r2SCAN-D4//ωB97X-D3(BJ) run on the gas-phase oxidative addition RhCl(PF3) + H2O → RhH(OH)Cl(PF3) (remark: the same calculation in ωB97M-V missed its lab check on activation energies) finished: transition-state enthalpy relative to the separated reactants at 298 K for the triplet pathway = 87.2 kJ/mol
CCSD(T)//PBE0-D3(BJ) run on gas-phase reaction Si(OMe)3(OiPr) → SiH(OMe)3 + Me2CO (remark: not checked against measurements) finished: ΔH^‡(298 K), single step = 298.8 kJ/mol
PW6B95-D3(BJ)//ωB97X-D3(BJ) run on reaction of SiH2Cl2 with HI to form SiHCl2I and H2 in the gas phase (remark: the same calculation in ωB97M-V missed its lab check on activation energies) finished: 298 K activation enthalpy for the singlet channel measured from the separated-reactant asymptote = 147.9 kJ/mol
ωB97M-V//ωB97X-D3(BJ) run on gas-phase insertion Si(CH3)3(N(CH3)2) + SiH2 → CH3N(CH3)Si(CH3)2SiH2CH3 (remark: this method missed its lab check on activation energies) finished: 298 K activation enthalpy for the singlet channel measured from the separated-reactant asymptote = 25.4 kJ/mol
ωB97M-V//ωB97X-D3(BJ) run on gas-phase oxidative addition CoCp(CO) + CH3CH2I → Co(C2H5)CpI(CO) (remark: this method missed its lab check on activation energies; backside and radical paths weren't searched) finished: transition-state enthalpy relative to the separated reactants at 298 K for the triplet pathway = 55.7 kJ/mol
r2SCAN-D4//ωB97X-D3(BJ) run on gas-phase reaction Ti(N(CH3)2)4 + SiH(NH2)3 → TiH(N(CH3)2)3 + Si(NH2)3(N(CH3)2), second reactant: a molecular model of a hydride on nitride; surface modeled: silicon nitride (remark: not checked against measurements) finished: 298 K activation enthalpy for the singlet channel measured from the separated-reactant asymptote = 52.8 kJ/mol
PBE0-D3(BJ)//ωB97X-D3(BJ) run on the gas-phase ligand exchange SiF4 + SiH3N(CH3)2 → SiF3N(CH3)2 + SiH3F (remark: not checked against measurements) finished: 298 K activation enthalpy for the singlet channel measured from the separated-reactant asymptote = 36.8 kJ/mol
ωB97M-V//PBE0-D3(BJ) run on gas-phase reaction SiH2Br2 + H2O → SiH2Br(OH) + HBr (remark: not checked against measurements; the barrier from the reactants' complex may be much higher) finished: one-step activation enthalpy at 298 K relative to the separated reactants = 44.9 kJ/mol, ΔG^‡ at 298 K, 1 bar for one step, referenced to isolated reactants = 89 kJ/mol, ΔG^‡ at 500 K, 1 bar for one step, referenced to isolated reactants = 119 kJ/mol, ΔG^‡ at 700 K, 1 bar for one step, referenced to isolated reactants = 150 kJ/mol
CCSD(T)//PBE0-D3(BJ) run on the gas-phase reaction SiEt4 + HF → SiEt3F + C2H6 (remark: not checked against measurements; the barrier from the reactants' complex may be much higher) finished: one-step activation enthalpy at 298 K relative to the separated reactants = 157.6 kJ/mol
r2SCAN-D4//ωB97X-D3(BJ) run on addition reaction CrO2Cl2 + H2O → CrO(OH)2Cl2 in the gas phase (remark: not checked against measurements) finished: 298 K activation enthalpy for the singlet channel measured from the separated-reactant asymptote = 105.8 kJ/mol
r2SCAN-D4//ωB97X-D3(BJ) run on the gas-phase oxidative addition Ir(acac)(cod) + Si2H6 → Ir(SiH3)2(acac)(cod), acac: acetylacetonate, cod: 1,5-cyclooctadiene (remark: the same calculation in ωB97M-V missed its lab check on activation energies) finished: 298 K activation enthalpy for the singlet channel measured from the separated-reactant asymptote = 37.5 kJ/mol
CCSD(T)//PBE0-D3(BJ) run on gas-phase reaction WO2I2 + NH3 → WO2I(NH2) + HI (remark: not checked against measurements; the barrier from the reactants' complex may be much higher) finished: one-step activation enthalpy at 298 K relative to the separated reactants = 77.7 kJ/mol
ωB97M(2)//PBE0-D3(BJ) run on gas-phase reaction SnCl3(OiPr) → SnHCl3 + Me2CO (remark: not checked against measurements) finished: ΔH^‡(298 K), single step = 190.2 kJ/mol
rev-vdW-DF2//PBE0-D3(BJ) run on gas-phase reaction Al(N(CH3)2)Br2 → AlHBr2 + CH3NCH2 (remark: the same calculation in ωB97M-V missed its lab check on main-group barriers; the saddle lies below the separated products) finished: ΔH‡_298 (single step) = 144.3 kJ/mol
r2SCAN-D4//ωB97X-D3(BJ) run on reaction of SiHCl3 with HCOOH to form SiCl3OCHO and H2 in the gas phase (remark: the same calculation in ωB97M-V missed its lab check on activation energies) finished: 298 K activation enthalpy for the singlet channel measured from the separated-reactant asymptote = 78.3 kJ/mol
ωB97M-V//PBE0-D3(BJ) run on gas-phase reaction CH3NHCH2CH2N(CH3)CH3 → CH3NHCHCH2 + HN(CH3)2 (remark: this method missed its lab check on main-group barriers) finished: ΔH‡_298 (single step) = 259.1 kJ/mol